DFT results

When vacancy-mediated migration of Ta in purple gold (AuAl₂) in Fm-3m (Al sublattice, paired with V_Al, rich limits at the elemental references or the onset of spontaneous vacancy formation, other compounds not considered) is calculated with optB86b-vdW on r²SCAN geometries (remark: the same calculation in r2SCAN missed its lab check; diffusion in real samples may be far faster), the activation energy of diffusion with equilibrium vacancies, Au-rich is 2.13 eV and the activation energy of diffusion with equilibrium vacancies, Al-rich is 2.79 eV. When the clean Ag(111) surface after uptake of 20.8 O atoms/nm² (0.86 nm² slab cell) is calculated with r²SCAN+rVV10 (remark: a rebuilt layer, which a real surface needn't reach; from a provisional projection; the slab may be too thin), the mean ICOHP for O-Ag pairs where the added O binds to 4 Ag is -1.88 eV and the mean ICOBI per O–Ag bond, added O with 4 Ag neighbors is 0.29. When the gas-phase reaction Zr(OtBu)4 + H2O → Zr(OH)(OtBu)3 + tBuOH is calculated with transition-state theory on ωB97M-V//PBE0-D3(BJ) (remark: not checked against measurements; the saddle lies below the separated products; the reactants first form a complex; the barrier from the reactants' complex may be much higher), the log10 k_eff (s⁻¹) per molecule at 100 Pa co-reactant pressure and 200 °C is 1.2, the log10 k_eff (s⁻¹) per molecule at 100 Pa co-reactant pressure and 300 °C is 1.0 and the log10 k_eff (s⁻¹) per molecule at 100 Pa co-reactant pressure and 400 °C is 0.9. When the Ba_Hf-Cuᵢ associate in monoclinic hafnium dioxide in P2₁/c (in the q = -1 charge state) is calculated with r2SCAN (remark: such values missed their lab check), the initial-state O 1s core-level binding energy shift relative to the pristine crystal for an atom 5.7 Å from the defect center is -0.50 eV. When t-phase Hf₀.₂₅Zr₀.₇₅O₂ (P42/nmc) with 6.25% Mg (cation-site basis) and 3.12% compensating O vacancies (O-site basis) (0 GPa, Zr₂₃Hf₇Mg₂O₆₂ quasirandom supercell, single configuration) is calculated with PBEsol (remark: the same calculation in r2SCAN+rVV10 missed its lab check), the mean static dielectric constant at fixed strain is 43.6, the lowest principal static κ at fixed strain is 22.0, the intermediate principal static dielectric constant at constant strain is 42.0 and the ε_max^S (static, largest principal value) is 66.8. We ran r²SCAN with semicore states on a Ga atom (bonded to 4 O at 1.79 to 1.96 Å) in amorphous In-Ga-Zn oxide (In:Ga:Zn = 4:1:1) (defect-free, quenched sample 7) (remark: such values missed their lab check; a learned potential made the glass) and found that its quadrupole interaction constant C_Q of the ⁷¹Ga nucleus is -35.8 MHz. When InN (P63mc) at a doping level of 2.0×10²¹ cm⁻³ (6.25% substitution of In by Sn) (regularly spaced neutral dopants, constrained to the pristine r2SCAN cell, no SO coupling) is calculated with TASK on r²SCAN geometries (remark: not checked against measurements), the relative band velocity at E_F (doped/undoped, with the dopant-array band-folding correction) is 1, the unfolded spectral weight at the Fermi level is 95 %, the fraction of the band's weight on tin at the Fermi surface is 4.6 % and the contribution of the replaced host atom to the band at the Fermi surface before doping is 2.4 %. We ran r2SCAN on sulfur-doped R3m InGaZnO₄ with a dopant concentration of 1.4×10²¹ cm⁻³ (2.78% of the oxygen sites) (Ga/Zn layer-ordered crystal, charge-neutral dopants repeated periodically, Ga_1Zn_3-coordinated Cs site, cell at the pristine-host r2SCAN lattice, spin-orbit omitted) (remark: the same calculation in HSE06 missed its lab check; another form is close in energy, and other methods may prefer it) and found that its calculated ΔE_g on doping (host-like band edges) is -0.176 eV. When vacancy-mediated migration of Y in zirconium mononitride (ZrN) in Fm-3m (Zr sublattice, paired with V_Zr, rich limits at the elemental references or the onset of spontaneous vacancy formation, other compounds not considered) is calculated with optB86b-vdW on r²SCAN geometries (remark: the same calculation in r2SCAN missed its lab check; diffusion in real samples may be far faster), the activation energy of diffusion with equilibrium vacancies, Zr-rich is 7.23 eV and the activation energy of diffusion with equilibrium vacancies, N-rich is 4.41 eV. We ran PBEsol on rescaled r²SCAN geometries on a free-standing 1.26 nm diameter [111] nanowire of titanium mononitride (TiN) in Fm-3m (Ti₄₈N₄₈ per period, 96 atoms in total) (remark: this method missed its lab check on elements' work functions) and found that its electron work function is 3.20 eV. We ran r2SCAN on the Wᵢ defect in ZB gallium(III) arsenide (spin magnetic moments of 2 and 1 μB in charge states +2 and +1, respectively) (remark: such barriers missed their lab check, and real ones can be far lower) and found that its electron capture barrier from Marcus theory (initial charge state +2) is 0.44 eV and its Marcus barrier for hole capture in charge state +1 is 0.02 eV. When the reaction 5 MoO2Br2(g) + 18 SiH3N(CH3)2(g) → Mo5Si3(s) + 18 CH3NCH2(g) + 5 SiBr2(g) + 10 SiO(g) + 36 H2(g) is calculated with ωB97M(2) with measured sublimation enthalpies and rev-vdW-DF2's formation energy of the solid (remark: the same calculation in ωB97M-V missed its lab check), the change in enthalpy on reaction, ΔH, at 298 K is 33.90 eV.